Calculated properties

formula; space group; system; theory; density of states within about 0.4 eV of the Fermi level [states/eV per atom]
Pt2Pd8Sn; P-1; neutral Sn-on-Pt antisite, 33-atom cell; optB88-vdW; 1.018